Calculated properties

rhombohedral Al₄C₃ (space group R3̄m), substitutional Ge impurity at the C site (GeC) (5-fold site), 1 of 27 replaced by DFT (PBEsol) => substitution energy 4.01 eV
monoclinic SrAg₇Zn₅ (space group C2), substitutional Cd impurity at the Zn site (CdZn) (next to 6 Ag and 4 Zn), 1 of 10 replaced by DFT (r2SCAN) => substitution energy 0.05 eV
211 MAX phase Nb₂AlC, substitutional Lu impurity at the Nb site (LuNb), 1 of 16 replaced by DFT (r2SCAN) => substitution energy 0.33 eV
tetragonal TiAuAl (space group I4mm), substitutional Pb impurity at the Al site (PbAl), 1 of 9 replaced by PET-OMAD-S (machine-learned potential) => substitution energy 1.79 eV
trigonal K₃ScTa₂O₉ (space group P3̄m1), substitutional Zr impurity at the Ta site (ZrTa), 1 of 6 replaced by DFT (r2SCAN) (remark: doubtful) => substitution energy 1.84 eV
monoclinic Ga₅Al₂As₄Sb₃ (space group Cm), substitutional Te impurity at the As site (TeAs) (site 4 of 4), 1 of 12 replaced by hybrid DFT (HSE06) (remark: doubtful) => substitution energy 0.98 eV
alpha2-Ti₃Al, substitutional Re impurity at the Al site (ReAl), 1 of 6 replaced by hybrid DFT (HSE06) (remark: doubtful: it includes the strain energy of another functional's geometry) => substitution energy 1.53 eV
rhombohedral Al₄Zr₂C₅ (space group R3̄m), substitutional Pb impurity at the Zr site (PbZr), 1 of 6 replaced by hybrid DFT (HSE06) (remark: doubtful: it includes the strain energy of another functional's geometry) => substitution energy 7.45 eV